Calculations on the (110) surface of BaFe2S3 (barium iron sulfide) in Cmcm (6.8 Å thick film) with GGA-PBE (remark: doubtful) yield a surface energy of 0.32 J/m2. Calculations on the (0001) surface of Y2O3 in R-3c (12.5 Å film) with LDA (remark: doubtful: it includes the strain energy of another functional's geometry) yield a surface energy of 1.73 J/m2. Experiment gives Y2O3 (cubic, Ia-3) a mean surface energy of 1.66 J/m² (surface enthalpy).